First-principles data

PBEsol gives the band of the symmetric C-H stretch of CH3 bonded to Si (3 modes per cell) at the reacting site before the step O-SiMe3* + WF6 → O-WF5* + SiMe3F (earlier: SiMe3(NMe2) binds at O-H and loses NMe2 as HNMe2) on α-cristobalite SiO<sub>2</sub>(101) slab bearing 4.9 single silanols (≡Si-OH) per square nanometer of surface (1.6 nm² cell) (remark: not checked against measurements) an infrared intensity (per cell, field normal to the surface) of 1.6 km/mol.
HSE06 ΔSCF on r2SCAN+rVV10 geometries predicts that an F atom (bonded to B) of intact adsorbed BF3 on monoclinic HfO<sub>2</sub>(001) after amination, with bridge-bonded NH<sub>2</sub> at 3.8 nm⁻² and bridge-bonded OH at 3.8 nm⁻² (coverage 0.95 per nm²) (remark: its lab check passed, but had no case like this; the surface is metastable, as it has a lower form) has a core-level F 1s binding energy (from the vacuum level of the adsorbate-free surface, calibrated to one measured line) of 690.41 eV.